First-principles data

DD-PBE0 on HSE06 geometries gives a vacancy of Si in 4H-SiC (space group P63mc) (4H polytype, charge -3, spin 1/2, on the quasi-cubic site of Si, about Cs symmetry, nucleus: Si with 4 C at 1.84 to 1.90 Å, 1.84 Å from the atom with the most spin) an atomic spin population (Voronoi partitioning) of 0.013 electrons.